Simulation summary

C5H9NO3S (P-1, triclinic) by r2SCAN+SOC => valence spin splitting 0.00 meV, valence spin splitting coefficient α 0.00 eV Å, conduction spin splitting 0.00 meV, conduction spin splitting coefficient α 0.00 eV Å
C15H18N2O4 (P-1, triclinic) by HSE => calculated least direct gap 2.67 eV, calculated band gap with spin-orbit coupling 2.65 eV
NaN2HO6 (C2/c, monoclinic) by r²SCAN => mean Bader basin volume (Na) 9.3 Å³, mean Bader basin volume (N) 5.8 Å³, mean Bader basin volume (H) 1.2 Å³, mean Bader basin volume (O) 15.2 Å³
Pu3InLi3S8 (R-3m, rhombohedral) by r²SCAN => calculated band gap 0.00 eV
In3PtY10 (P63/mmc, hexagonal) by r²SCAN => net spin moment (with spin-orbit coupling) 2.21 μB per formula unit
MnTlKBr4 (P21/m, monoclinic) by r2SCAN+U+rVV10 shifted to the HSE06 gap => refractive index at 589 nm (along b) 1.89, refractive index at 589 nm (nearly perpendicular to the bc plane) 1.92, refractive index at 589 nm (at 7° from c) 1.95
Ga2Pd3Mn (P4/mmm, tetragonal) by r²SCAN => magnetic moment 0.00 μB per atom
WMgB4 (P6/mmm, hexagonal) by r²SCAN => bulk modulus 222 GPa